Si(110), with one H on each top Si atom, etch step (*Si)SiF3 + F2(g) → *SiF + SiF4(g) (F2 breaking the last Si-Si back bond; once the site has reacted with 2 HF), 1.25 nm² cell by rev-vdW-DF2//r2SCAN+rVV10 (remark: not checked against measurements; may include the relief of strain in an etched pit) -> energy of reaction for infinitely separated reactants and products -8.77 eV
amorphous InGaZnO4 surface carrying 6.9 × 10¹⁴ OH/cm², band of the Ti-Cl stretch of Cl bonded to Ti (mixed with the Ti-O stretch of OH bonded to Ga and Ti; the higher in wavenumber of 2 such; one mode per cell) at the reacting site after the step O-H* + TiCl4 → O-TiCl3* + HCl, 1.2 nm² cell by rev-vdW-DF2 (remark: such values missed their lab check in r2SCAN+rVV10; one small patch, and a learned potential made the glass; the product may have lower forms) -> harm. freq. 404 1/cm
Si dangling bond (backed by two O and one Si) with added NH2 near the interface of SiO2 on Si(001) (model 2), 0.9 Å into the amorphous SiO2 from interface 1 by HSE06 hybrid DFT (remark: one site in one model; shallow levels aren't counted; a lower structure may be missing; its depth differs with its charge) -> thermodynamically stable charge state across the entire band gap of Si 0.00 e
O out-diffusion at the Co/Si-terminated CoSi2(110) surface, the most weakly bound atom of an adsorbed layer of 9.9 O atoms/nm² (8 per cell), with the others left on the surface, from its most stable site 2.15 to 4.3 Å deep to that up to 2.15 Å deep by r2SCAN+rVV10 on rescaled rev-vdW-DF2 geometries (remark: not checked against measurements) -> overall barrier height excluding zero-point energy 0.66 eV
EtCp/RuAl(110) (Al/Ru-terminated), 1.01 nm² cell by optB88-vdW//rev-vdW-DF2 (remark: not checked against measurements) -> average formation energy per adsorbed species at 1.0 per square nanometre, relative to CH4 and H2 in the gas phase 5.33 eV, average formation energy per adsorbed species at 2.0 per square nanometre, relative to CH4 and H2 in the gas phase 5.46 eV, average formation energy per adsorbed species at 3.0 per square nanometre, relative to CH4 and H2 in the gas phase 5.68 eV, average formation energy per adsorbed species at 3.9 per square nanometre, relative to CH4 and H2 in the gas phase 5.93 eV
monolayer hexagonal BN (h-BN), freestanding, one impact of a neutral 5 eV H atom, incident along the normal, aimed at a point 0.1 Å from the highest B atom, on a line that passes 0.10 Å from B at the top and 1.38 Å from N at the top, slab at 0 K, at the moment of the greatest force on the projectile by r2SCAN molecular dynamics (remark: one trajectory, not a mean) -> total force on the impinging particle 25.1 eV/Å, projectile–B nearest-neighbor distance 0.83 Å, vertical distance of the projectile below the host's top atom (negative above it) -0.82 Å, projectile kinetic energy 0.11 eV
clean Rh(111), band of the skeletal bend at C bonded to Ni, O and Rh (mixed with the antisymmetric Ni-C stretch of C bonded to Ni, O and Rh; the lower in wavenumber of 2 such; one mode per cell) at the reacting site after the step Ni(CO)4 → Ni(CO)3* + CO*, 1.0 nm² cell by r2SCAN+rVV10 (remark: not checked against measurements; the product may have lower forms) -> IR intensity per cell from the dynamic dipole normal to the surface 0.0 km/mol
α-aluminium oxide, Na atom occupying an Al lattice site, charge 0, spin 1, about C1 symmetry, nucleus: Na with 6 O at 2.04 to 2.24 Å, part of the defect, 2.1 Å from the atom with the most spin by HSE06 hybrid DFT (remark: the isotropic part lacks core polarization) -> smallest-magnitude principal value of the ²³Na hyperfine tensor 0.55 MHz, intermediate-magnitude principal value of the ²³Na hyperfine tensor 9.41 MHz, largest-magnitude principal value of the ²³Na hyperfine tensor 12.6 MHz